DFT results

With r2SCAN, we obtain for tetragonal AuCuPtTi (I$\bar{4}$m2, no. 119) a unscreened plasma energy of free electrons of 2.17 eV, a least unscreened plasma energy over polarisations of 1.48 eV, a lowest plasmon of 21.97 eV, a sunlight absorbed by an opaque piece of 45 %, a daylight through a 10 nm film of 16 % and a width of hyperbolic range of 0.00 eV.